1. MnPtCo₃Ni₃ [Amm2], biaxially strained by +1% in the (010) plane: PBEsol longest Mn–X distance (X = first-shell neighbor) 2.621 Å, strain along the (010) plane normal -1.274 %
2. Mn₅Ni [Amm2], uniaxially strained by +3% along [010]: r2SCAN longest Mn–X distance (X = first-shell neighbor) 2.523 Å, average lateral strain -0.999 %
3. MnFeSn [Pnma]: PBEsol longest Mn–X distance (X = first-shell neighbor) 2.767 Å
4. Mn₃P [Cmcm], uniaxially strained by -1.6% along [010]: PBEsol longest Mn–X distance (X = first-shell neighbor) 2.674 Å, average lateral strain 0.543 %
5. Mg2MnSe3 [Imm2], at 4 GPa: PBEsol longest Mn–X distance (X = first-shell neighbor) 2.462 Å, ΔV/V -6.632 %
6. Mn₃Al₅ [Cmmm], biaxially strained by +0.75% in the (001) plane: PBEsol longest Mn–X distance (X = first-shell neighbor) 2.752 Å, strain along the (001) plane normal -0.614 %
7. Mn₄Cu₃Al [Immm], pressurized to 12 GPa: r2SCAN longest Mn–X distance (X = first-shell neighbor) 2.808 Å, ΔV/V -5.100 %
8. HfMnCoPt [Pmmm], biaxially strained by -0.5% in the (001) plane: PBEsol longest Mn–X distance (X = first-shell neighbor) 2.799 Å, strain along the (001) plane normal 0.525 %
9. Mn₃Cu [Pmmn]: PBEsol (remark: doubtful) longest Mn–X distance (X = first-shell neighbor) 2.532 Å
10. NbMnFe [Imma]: r2SCAN longest Mn–X distance (X = first-shell neighbor) 2.377 Å
11. Mn3Pt5 [P2/m], -1% biaxial strain in the (001) plane: PBEsol longest Mn–X distance (X = first-shell neighbor) 2.799 Å, strain along the (001) plane normal 0.816 %
12. Mn₂AlB₂ MAB phase, uniaxially strained by +2% along [001]: PBEsol longest Mn–X distance (X = first-shell neighbor) 2.165 Å, average lateral strain -0.358 %